DFT results

ωB97M-V/C-PCM//B3LYP-D4 run on nucleophilic cleavage of the Si–Si bond by HO₂⁻(aq) (O–O intact) in the silicon model cluster SiH₂(SiH₃)-SiH₃, 1 M etchant, 3 more waters treated explicitly, associative channel (remark: this method missed its lab check; rough, as its top isn't a saddle) finished: effective activation Gibbs energy at 25 °C (maximum rise above the lowest preceding minimum, reactants included) = 54.1 kJ mol⁻¹, log10 of the reaction rate per bond in 1/s from the Eyring equation at 25 °C with 1 M etchant = 3.3
LC-ωPBE-D3(BJ)/SMD//B3LYP-D4 run on the aqueous cleavage of the Si-O bond of SiF2-O in the ring SiF2O(SiH2O)4 (a cluster model of SiO2) by F⁻, 3 further explicit waters, etchant at 1 mol/L, associative path (remark: this method missed its lab check) finished: effective activation Gibbs energy at 25 °C (maximum rise above the lowest preceding minimum, reactants included) = 42.0 kJ mol⁻¹, log10 of the reaction rate per bond in 1/s from the Eyring equation at 25 °C with 1 M etchant = 5.4
LC-ωPBE-D3(BJ)/SMD//B3LYP-D4 run on aqueous cleavage of the Si-H bond of SiH-H on an edge of a ten-atom cage cut from silicon and capped with H, as on a (100) face (a cluster model of silicon) by OH⁻, 1 M etchant, 3 more waters treated explicitly, associative channel (remark: this method missed its lab check) finished: effective activation Gibbs energy at 25 °C (maximum rise above the lowest preceding minimum, reactants included) = 73.9 kJ mol⁻¹, log10 of the reaction rate per bond in 1/s from the Eyring equation at 25 °C with 1 M etchant = -0.1
PBE0-D3(BJ)/SMD//B3LYP-D4 run on cleavage of the Si–C bond in Si(OH)₂F-CH₂SiH₃ (model cluster for SiC or SiCO) by aqueous F⁻, 1 M etchant, 3 more waters treated explicitly, associative channel (remark: this method missed its lab check) finished: effective activation Gibbs energy at 25 °C (maximum rise above the lowest preceding minimum, reactants included) = 142.0 kJ mol⁻¹, log10 of the reaction rate per bond in 1/s from the Eyring equation at 25 °C with 1 M etchant = -12.1
DLPNO-CCSD(T)/CBS//B3LYP-D4 plus ωB97M-V/SMD solvation run on cleavage of the Si–O bond by aqueous OH⁻ in the Si(OH)₂F-OSi(OH)₃ cluster model of SiO₂, plus 2 explicit H2O, etchant conc. 1 M, proceeding associatively on a path other than the lowest found (remark: this method missed its lab check) finished: effective activation Gibbs energy at 25 °C (maximum rise above the lowest preceding minimum, reactants included) = 42.7 kJ mol⁻¹
PBE0-D3(BJ)/SMD//B3LYP-D4 run on the aqueous cleavage of the Ge-Cl bond of Ge(OH)3-Cl by H3PO4, 3 further explicit waters, etchant at 1 mol/L, associative path (remark: this method missed its lab check) finished: effective activation Gibbs energy at 25 °C (maximum rise above the lowest preceding minimum, reactants included) = 24.9 kJ mol⁻¹, log10 of the reaction rate per bond in 1/s from the Eyring equation at 25 °C with 1 M etchant = 8.4
r2SCAN-D4/SMD//B3LYP-D4 run on HBr attack on a GaCl₂(H₂O)-SbH₂ cluster representing GaSb with Ga–Sb bond rupture in aqueous medium, direct reaction with 1 molar preassociated etchant, no adduct formed, 3 added explicit waters, not the lowest path identified (remark: this method missed its lab check; a structure keeps a stray imaginary mode; the vibrations don't confirm a saddle; the metal has fewer neighbors than in many solids, so may react far more easily than its film; the metal may hold too few waters; ωB97M-V's barriers on metals are below measured ones) finished: effective activation Gibbs energy at 25 °C (maximum rise above the lowest preceding minimum, reactants included) = 68.0 kJ mol⁻¹
LC-ωPBE-D3(BJ)/SMD//B3LYP-D4 run on the aqueous cleavage of the Si-Ge bond of Si(SiH3)2(OH)-GeH3 (a cluster model of SiGe) by HF2⁻, 3 further explicit waters, etchant at 1 mol/L, associative path (remark: this method missed its lab check; rough, as its top isn't a saddle; ωB97M-V's barriers for Ge and SiGe are far above those from measured etch rates) finished: effective activation Gibbs energy at 25 °C (maximum rise above the lowest preceding minimum, reactants included) = 86.5 kJ mol⁻¹, log10 of the reaction rate per bond in 1/s from the Eyring equation at 25 °C with 1 M etchant = -2.4
r2SCAN-D4/SMD//B3LYP-D4 run on cleavage of the Si–O bond by aqueous OH⁻ in the SiF₃-OSiH₃ cluster model of SiO₂, 1 M etchant, 3 more waters treated explicitly, associative channel (remark: this method missed its lab check) finished: effective activation Gibbs energy at 25 °C (maximum rise above the lowest preceding minimum, reactants included) = 54.9 kJ mol⁻¹, log10 of the reaction rate per bond in 1/s from the Eyring equation at 25 °C with 1 M etchant = 3.2
r2SCAN-D4/SMD//B3LYP-D4 run on breaking of the silicon-silicon bond in SiH₂(OH)-SiH₂OH (a molecular model of silicon) by the OH⁻ ion in water, 1 M etchant, 3 more waters treated explicitly, associative channel (remark: this method missed its lab check) finished: effective activation Gibbs energy at 25 °C (maximum rise above the lowest preceding minimum, reactants included) = 59.8 kJ mol⁻¹, log10 of the reaction rate per bond in 1/s from the Eyring equation at 25 °C with 1 M etchant = 2.3
ωB97M-V/SMD//B3LYP-D4 run on aqueous oxidation of the Si-Si bond of SiH2(OH)-Si(SiH3)2GeH3 (a cluster model of SiGe) by peracetic acid, microsolvated by 3 additional waters, etchant at 1 mol L⁻¹, alternative to the lowest-energy path found, oxidation in a single step (remark: this method missed its lab check) finished: effective activation Gibbs energy at 25 °C (maximum rise above the lowest preceding minimum, reactants included) = 91.0 kJ mol⁻¹
PBE0-D3(BJ)/SMD//B3LYP-D4 run on aqueous-phase oxidation of GeH₂(SiH₃)-SiH₃ (a model cluster for SiGe) with H₂O₂ at the Ge-Si bond, microsolvated by 3 additional waters, etchant at 1 mol L⁻¹, alternative to the lowest-energy path found, oxidation in a single step (remark: this method missed its lab check; ωB97M-V's barriers for Ge and SiGe are far above those from measured etch rates) finished: effective activation Gibbs energy at 25 °C (maximum rise above the lowest preceding minimum, reactants included) = 121.2 kJ mol⁻¹
ωB97M-V/SMD//B3LYP-D4 run on Si(NH₂)₃-NHSiH₃ + HCl reaction in water (Si–N bond breaking, silicon nitride cluster model), explicit solvation by 3 extra waters, 1 molar etchant in preassociated form, associative channel (remark: this method missed its lab check; probably overstates the barrier, as another protonated group would leave first; ωB97M-V's Si-N barriers are far below those from measured etch rates) finished: Δ‡G at 25 °C (greatest increase from the reactants or any preceding local minimum, counting those off the path) = 135.9 kJ mol⁻¹, log10 of the pseudo-first-order Eyring rate constant per bond in s⁻¹ at 25 °C and 1 mol/L preassociated etchant = -11.0
DLPNO-CCSD(T)/CBS//B3LYP-D4 plus ωB97M-V/SMD solvation run on the aqueous cleavage of the Si-N bond of Si(NH2)2(OH)-NHSiH3 (a cluster model of silicon nitride) by acid hydrolysis with H3O⁺, 3 further explicit waters, etchant at 1 mol/L, associative path (remark: this method missed its lab check; probably overstates the barrier, as another protonated group would leave first; ωB97M-V's Si-N barriers are far below those from measured etch rates) finished: effective activation Gibbs energy at 25 °C (maximum rise above the lowest preceding minimum, reactants included) = 69.2 kJ mol⁻¹, log10 of the reaction rate per bond in 1/s from the Eyring equation at 25 °C with 1 M etchant = 0.7
ωB97M-V/C-PCM//B3LYP-D4 run on Si–Cl bond cleavage by OH⁻ in aqueous solution in the Si(OSiH₃)₃-Cl cluster model of SiO₂ with residual Cl, direct reaction in 1 M etchant without forming an adduct, 3 extra explicit solvent waters (remark: this method missed its lab check) finished: effective activation Gibbs energy at 25 °C (maximum rise above the lowest preceding minimum, reactants included) = 46.4 kJ mol⁻¹, log10 of the reaction rate per bond in 1/s from the Eyring equation at 25 °C with 1 M etchant = 4.7
ωB97M-V/SMD//B3LYP-D4 run on cleavage by F⁻ in water of the Si–N bond of a corner SiH-NH unit in the silicon nitride cage cluster Si₄(NH)₆ with its remaining corners capped by H, 1 M etchant, 3 more waters treated explicitly, associative channel (remark: this method missed its lab check; ωB97M-V's Si-N barriers are far below those from measured etch rates) finished: effective activation Gibbs energy at 25 °C (maximum rise above the lowest preceding minimum, reactants included) = 53.1 kJ mol⁻¹, log10 of the reaction rate per bond in 1/s from the Eyring equation at 25 °C with 1 M etchant = 3.5, log10 of the bimolecular Eyring rate constant per bond (L mol⁻¹ s⁻¹, 25 °C, dilute limit) = 3.5
r2SCAN-D4/SMD//B3LYP-D4 run on aqueous cleavage of the Si-H bond of Si(OSiH3)3-H (a cluster model of silicon's native oxide) by acid hydrolysis with H3O⁺, 1 M etchant, 3 more waters treated explicitly, associative channel (remark: this method missed its lab check; probably too high, as the hydronium must stay beside the bond) finished: effective activation Gibbs energy at 25 °C (maximum rise above the lowest preceding minimum, reactants included) = 119.1 kJ mol⁻¹, log10 of the reaction rate per bond in 1/s from the Eyring equation at 25 °C with 1 M etchant = -8.1
PBE0-D3(BJ)/SMD//B3LYP-D4 run on Si–Br bond scission in SiH₃-Br by F⁻(aq), 1 M etchant, 3 more waters treated explicitly, associative channel (remark: this method missed its lab check; rough, as its top isn't a saddle) finished: effective activation Gibbs energy at 25 °C (maximum rise above the lowest preceding minimum, reactants included) = 30.7 kJ mol⁻¹, log10 of the reaction rate per bond in 1/s from the Eyring equation at 25 °C with 1 M etchant = 7.4
ωB97M-V/C-PCM//B3LYP-D4 run on reaction in water in which HF, acting with acetic acid, cleaves the Si–O bond of a Si(OH)₃-OSi(OH)₃ cluster used to model SiO₂, explicit solvation by 3 extra waters, 1 molar etchant in preassociated form, associative channel (remark: this method missed its lab check) finished: effective activation Gibbs energy at 25 °C (maximum rise above the lowest preceding minimum, reactants included) = 58.4 kJ mol⁻¹, log10 of the pseudo-first-order Eyring rate constant per bond in s⁻¹ at 25 °C and 1 mol/L preassociated etchant = 2.6
DLPNO-CCSD(T)/CBS//B3LYP-D4 plus ωB97M-V/SMD solvation run on hydrolysis of the Ga–As bond in the GaAs cluster model Ga(OH)₂(H₂O)-AsH₂ by H2O in aqueous solution, no further explicit waters, etchant at 1 mol/L, hydrolysis (remark: this method missed its lab check; the metal has fewer neighbors than in many solids, so may react far more easily than its film; the metal may hold too few waters; ωB97M-V's barriers on metals are below measured ones) finished: effective activation Gibbs energy at 25 °C (maximum rise above the lowest preceding minimum, reactants included) = 107.4 kJ mol⁻¹, common logarithm of the transition-state theory (TST) rate per bond per second in pure water at 25 °C = -6.0
LC-ωPBE-D3(BJ)/SMD//B3LYP-D4 run on the aqueous cleavage of the Si-H bond of Si(SiH3)(NH2)(OH)-H (a cluster model of silicon with nitrogen) by water, 3 further explicit waters, in pure water, associative path (remark: this method missed its lab check; probably overstates the barrier, as another protonated group would leave first) finished: effective activation Gibbs energy at 25 °C (maximum rise above the lowest preceding minimum, reactants included) = 82.5 kJ mol⁻¹, common logarithm of the transition-state theory (TST) rate per bond per second in pure water at 25 °C = -1.7
ωB97M-V/C-PCM//B3LYP-D4 run on H₂SO₄ attack on a Zr(OH)₃-OZr(OH)₃ cluster representing ZrO₂ with Zr–O bond rupture in aqueous medium, pathway via initial coordination of the entering group to the metal, an alternative to the lowest one located, 3 additional explicit waters, preassembled etchant at 1 mol/L (remark: this method missed its lab check; the metal has fewer neighbors than in many solids, so may react far more easily than its film; the metal may hold too few waters; ωB97M-V's barriers on metals are below measured ones; forms with a further bridge, which can be much lower, were left out) finished: effective activation Gibbs energy at 25 °C (maximum rise above the lowest preceding minimum, reactants included) = 77.3 kJ mol⁻¹
LC-ωPBE-D3(BJ)/SMD//B3LYP-D4 run on Si–Si scission by aqueous HF/CH3COOH in SiH₂(SiH₃)-SiH₃ (Si cluster model), explicit solvation by 3 extra waters, 1 molar etchant in preassociated form, associative channel (remark: this method missed its lab check) finished: effective activation Gibbs energy at 25 °C (maximum rise above the lowest preceding minimum, reactants included) = 113.3 kJ mol⁻¹, log10 of the pseudo-first-order Eyring rate constant per bond in s⁻¹ at 25 °C and 1 mol/L preassociated etchant = -7.1
ωB97M-V/SMD//B3LYP-D4 run on HCl attack on a SiH₂(GeH₃)-GeH₃ cluster representing SiGe with Si–Ge bond rupture in aqueous medium, adduct-free direct pathway, 1 M etchant as a preformed complex, 3 added explicit waters (remark: this method missed its lab check; rough, as its top isn't a saddle; ωB97M-V's barriers for Ge and SiGe are far above those from measured etch rates) finished: effective activation Gibbs energy at 25 °C (maximum rise above the lowest preceding minimum, reactants included) = 111.2 kJ mol⁻¹, log10 of the pseudo-first-order Eyring rate constant per bond in s⁻¹ at 25 °C and 1 mol/L preassociated etchant = -6.7